Calculated properties

According to PBEsol, the lead strontium fluoride PbSr3F8 in C2/m has a ⟨d⟩ from the Pb site to its 8 NNs of 2.538 Å.